formula	system	theory	remark	result
gas-phase reaction SnH2(NHMe2) → SnH2 + HNMe2	-	PBE0-D3(BJ)	-	Sn-N internuclear distance to the outgoing ligand in the undissociated reactant 2.358 angstrom; total Wiberg-Mayer bond order to the leaving ligand 0.44; k_rel (relaxed force constant) of the bond undergoing dissociation 87 N/m; QTAIM charge of the leaving ligand in the reactant 0.11 e; bond snapping energy (electronic, unrelaxed fragments) 119 kJ/mol
a-Ta2O5 slab with 4.7 surface OH per nm²	reaction C5H7O2* + H2O → Hacac + OH* at a full inhibitor layer of acetylacetone (enol) (bound by Hacac + OH* → C5H7O2* + H2O; 3.1 per nm²), surface cell area 1.27 nm²	r²SCAN+rVV10	one patch of a glass that a learned potential made; the slab has a lower form; the top comes before the co-reactant splits	Bader net atomic charge of the reacting H at the saddle point 0.66 e
Si(100)-(2×1), with one OH and one H on each dimer, and every OH on the same side of the row	Hf atom (in C6H16HfN2; bonded to 2 N, and to 2 O of the surface) of the adsorbed product of the step O-H* + O-Hf(NEtMe)3* → (O)2Hf(NEtMe)2* + HNEtMe (earlier: Hf(NEtMe)4 binds at O-H and loses NEtMe as HNEtMe), coverage 0.85 per nm²	HSE06 ΔSCF on r²SCAN+rVV10 geometries	its lab check passed, but had no case like this; its calibration, in a metal, may not carry over; the product may have lower forms; less sure, as electrons probably drifted into a level that the hole pulls down; less sure for a transition metal in a compound	hafnium 4f7/2 ionisation energy referred to the adsorbate-free surface's vacuum level after calibration against a single measured line 20.26 eV
gas-phase reaction HfCl3(OH) → HfCl3 + OH	-	a collision-limit estimate on ωB97M-V//PBE0-D3(BJ)	not checked against measurements	maximum possible log10 k∞ at 200 °C, k∞ in s⁻¹ -43.8; maximum possible log10 k∞ at 300 °C, k∞ in s⁻¹ -33.2; maximum possible log10 k∞ at 400 °C, k∞ in s⁻¹ -25.8
P21/c Hf0.5Zr0.5O2 co-doped with 12.5% Al on the cation sublattice and 6.25% F on the anion sublattice	no applied stress, one SQS realization with cell contents Hf14Zr14Al4O60F4	r²SCAN+rVV10	-	effective coordination number (ECN) of O 3.2; average bond distance of O to its bonded neighbors 2.085 angstrom; effective coordination number (ECN) of F 2.0; average bond distance of F to its bonded neighbors 2.066 angstrom
amorphous 10:1:1 indium-gallium-zinc oxide	In atom (bonded to 6 O; 3.72 Å from the defect) at interstitial H (charge -1; as H on metal; nearest metals In at 1.8 Å, In at 2.1 Å, In at 2.9 Å, In at 2.9 Å and In at 3.2 Å)	LAK on r²SCAN geometries	such values missed their lab check, which had only other elements; a learned potential made the glass; usually not the lowest form at this charge	¹¹⁵In quadrupole coupling C_Q (eQV_zz/h) -165 MHz
a-Al2O3 slab with 7.2 surface OH per nm²	reaction HfCpCl3 → Hf(C5H5)Cl2* + Cl* (with one of the surface's OH pulled off it and onto the Hf in the product's settled form; HfCpCl3 = trichloro(cyclopentadienyl)hafnium), 1.11 nm² supercell, gas pressure 10 Pa	transition-state theory on ωB97M-V//r²SCAN+rVV10	r2SCAN+rVV10 missed its lab check on sticking probabilities; includes a surface proton's move; one patch of a glass that a learned potential made; other bonds change too; the product can fall back, so it assumes a further step that takes 1 s; the saddle may be that of another motion; the slab has a lower form	log10 of the net rate per site in s⁻¹ at 150 °C, ignoring competing reactions -6.3; log10 of the net rate per site in s⁻¹ at 250 °C, ignoring competing reactions -5.1; log10 of the net rate per site in s⁻¹ at 350 °C, ignoring competing reactions -4.4; log10 of the net rate per site in s⁻¹ at 450 °C, ignoring competing reactions -5.3
reaction Mo(CH2CHCH2)* + H* → Mo* + CH3CHCH2* on Mo(110)	-	harmonic transition-state theory on rev-vdW-DF2	this method missed its lab check on barriers	log10 k_fwd (s⁻¹ per site, unit coverages) at 200 °C 0.2; log10 k_fwd (s⁻¹ per site, unit coverages) at 300 °C 2.6; log10 k_fwd (s⁻¹ per site, unit coverages) at 400 °C 4.2; log10(k_rev/s⁻¹) at 300 °C, per site at unit coverages 8.0
H at an O vacancy site in amorphous Ga Zn oxide with Ga and Zn in the atomic ratio 1:5	charge: -1, H–Zn bond: 1.67 Å, H–Ga bond: 1.79 Å, nearest O to H: 2.55 Å	DFT (r2SCAN)	a learned potential made the glass; this method's wavenumbers just missed their lab check	highest harmonic vibrational frequency of H 1499 cm-1; Bader charge of H -0.44 e
bare (0001) face of ruthenium	reaction Ta(NMe2)5 → C10H29N5Ta* + H* (by C-H scission; Ta(NMe2)5 = pentakis(dimethylamido)tantalum), 1.01 nm² supercell, gas pressure 10 Pa	transition-state theory on rev-vdW-DF2//r²SCAN+rVV10	this method missed its lab check on sticking probabilities; with estimated vibrations	Arrhenius activation energy referenced to the adsorbed state at 250 °C 0.11 eV; log10 of the surface reaction rate constant relative to the adsorbed state, k in s⁻¹, T = 250 °C 12.1; log10(k_rev/s⁻¹) at 250 °C 3.1; lg of the reactive collision probability at the surface at 250 °C 0.0
gaseous Se(OiPr)2	-	PBE0-D3(BJ)	-	molecular dipole 0.61 D; energy of the highest occupied molecular orbital -6.26 eV; calculated ΔE_HOMO-LUMO 5.70 eV; zero point energy 516.7 kJ/mol; standard molar entropy S°_m(298 K) 451 J/(mol K); harmonic vibrational frequency of the most intense IR band 1140 cm-1
amorphous HfO2 with 6.7 OH per nm²	surface Hf atom (bonded to 6 O, and to N of the adsorbate; 3.0 Å below the adsorbate-free surface's top heavy atom) beside reacted Sn(NMe2)4 (turned into C8H25N4Sn (with H from the slab, on Hf and O)), coverage 0.84 per nm²	r²SCAN ΔSCF on r²SCAN+rVV10 geometries	its lab check passed, but had no case like this; one small patch, and a learned potential made the glass; other products may be lower; less sure for a transition metal in a compound	EB(Hf 4f7/2) − EB(substrate Hf 4f7/2) 0.40 eV; Hf 4f7/2 initial-state shift vs. the substrate line 0.41 eV; final-state contribution to the Hf 4f7/2 core-level shift relative to the substrate peak -0.01 eV